[r2SCAN with half a core hole] amorphous InGaZnO4 (cooled at 270 K/ps), O atom (neighbours Zn at 1.87 Å (which has 4 O), Zn at 1.98 Å (5 O), In at 2.08 Å (6 O), In at 2.22 Å (6 O)), defect-free, quenched sample 3, 1 eV broadening, energy scale calibrated to ZnO's measured peak (remark: such values missed their lab check; a learned potential made the glass): onset of the O K-edge absorption (where the cross-section reaches 0.25 Mb) = 532.18 eV, centroid of the O K-edge absorption (over 528 to 548 eV) = 539.12 eV, peak energy of the O K-edge absorption (1st of 2 peaks) = 534.9 eV, peak energy of the O K-edge absorption (2nd of 2 peaks) = 539.3 eV
[PBEsol ΔSCF on r2SCAN+rVV10 geometries] α-cristobalite SiO2(101) with 4.9 single silanols per nm², C atom (in C6H19GaN3; bonded to 3 H and N; C-N 1.48 Å; one of 2 alike) of reacted Ga(NMe2)3 (turned into C6H19GaN3 (with H from the slab, on O)), coverage 0.61 per nm² (remark: not checked against measurements; other products may be lower): core-level C 1s binding-energy shift (relative to C bonded to 3 H and N in gaseous Ga(NMe2)3) = 0.77 eV
[r2SCAN+rVV10] single Mo adatom on the Ru_0.75W_0.25 top layer of Ru(0001) (remark: the added element's arrangement is assumed): distance to the nearest Ru atom (at its lowest site) = 2.33 Å, height above the clean surface's outermost atom (at its lowest site) = 1.76 Å, Bader charge (at its lowest site) = 0.50 e, magnitude of its Hirshfeld spin moment (at its lowest site) = 0.00 μB
[transition-state theory with Eckart tunneling on r2SCAN-D4//ωB97X-D3(BJ)] gas-phase reaction SiCl3(CH2CH2CH3) + Si(OH)2(OSiH3)2 → Si(OH)(OSiH3)2(OSiCl2(CH2CH2CH3)) + HCl, second reactant: a molecular model of a geminal silanol; surface modeled: silica (remark: not checked against measurements; part of the path wasn't followed, so the barrier may be higher): log10 of the rate constant in cm³ molecule⁻¹ s⁻¹ (100 °C, high-pressure limit) = -25.1, log10 of the rate constant in cm³ molecule⁻¹ s⁻¹ (200 °C, high-pressure limit) = -23.5, log10 of the rate constant in cm³ molecule⁻¹ s⁻¹ (300 °C, high-pressure limit) = -22.5, log10 of the rate constant in cm³ molecule⁻¹ s⁻¹ (400 °C, high-pressure limit) = -21.7